DFT results

AlF insertion into H$_{3}$Si-F was studied in CCSD(T) at the basis limit, where its E$_{bind}$ of the complex equals 12.02 kJ mol⁻¹, its insertion activation energy ΔE‡ equals 73.31 kJ mol⁻¹ and its ΔE$_{r}$ equals -115.59 kJ mol⁻¹.